## dissociation of adsorbed SiCH₃ into adsorbed CH₃ and Si on Co/Si-terminated CoSi₂(110)
RPBE//rev-vdW-DF2 results
remark: not checked against measurements
Δ_rE for separately adsorbed species: 0.78 eV

## MgZn3Se4 in P-43m, interstitial Ti, an ordered alloy
HSE06 results
remark: a lower state may be missing; less sure for a partly filled d or f shell; the host's gap may be too narrow; this method missed its lab check
(+1/+2) charge transition level above the VBM: 1.76 eV
(+1/+2) charge transition level below the CBM: 0.88 eV